Calculated properties

GaP (gallium phosphide), V_P-Si_Ga associate, charge +1, spin 1/2, about Cs symmetry, nucleus: P with 1 Si at 2.29 Å and 3 Ga at 2.39 Å, 2.29 Å from the atom with the most spin
functional: PBEsol on HSE06 geometries
remark: this charge is never the stable one; the isotropic part lacks core polarization; in a test radical the isotropic part was over 25% off the all-electron value
isotropic ³¹P hyperfine coupling constant: 58.9 MHz
anisotropic part of the ³¹P hyperfine tensor, (A∥ − a_iso)/2: 12.7 MHz